Computed values

According to r2SCAN+rVV10, monoclinic AgHgSe (C2/m) has a volume of 24.5 Å³/atom.